Simulation summary

## Mg2AgAlSe4 (I-42m), (100) face, 8.9 Å thick film
HSEsol results
calculated band gap: 2.0 eV

## Cd2Zn3S3Se2 (R3m), Al substituting for Cd (next to 4 S), 12.5% Al
r2SCAN meta-GGA results
lattice constant a: 4.006 Å
lattice constant c: 49.67 Å
mean distance from the doped site to its 4 nearest neighbours: 2.291 Å
change in volume per atom: -0.253 %

## Sc2Zr3C4 (C2/m)
DFT (PBEsol) results
elastic Debye temperature: 632.9 K

## CsYSnCl6 (P312), (11-20) face, 10.8 Å thick film
HSE12s results
remark: doubtful: it includes the strain energy of another functional's geometry
surface energy: 0.2 J/m²

## antifluorite dimagnesium carbide, (111) face, 12.5 Å thick film
HSE12s results
calculated smallest direct gap: 1.311 eV

## Ag2CdZn3Ga2S8 (P1), Te substituting for S (site 2 of 8), 1 in 16
HSE06 hybrid DFT results
lattice constant a: 6.501 Å
lattice constant b: 6.779 Å
lattice constant c: 7.998 Å
mean distance from the doped site to its 4 nearest neighbours: 2.631 Å
change in volume per atom: 2.305 %

## NbSe4 (C2/c), Ta substituting for Nb, 1 in 6
r2SCAN meta-GGA results
remark: doubtful: the cells may differ in a second way, such as a distortion that only some of them made, so their differences needn't come from the stated change
density of states within about 0.4 eV of the Fermi level: 0.208 states/eV per atom

## Ag2GaBSe4 (I-4)
DD-RSH-CAM results
calculated widest gap near the Fermi level: 2.101 eV
calculated gap between filled and empty levels: 2.101 eV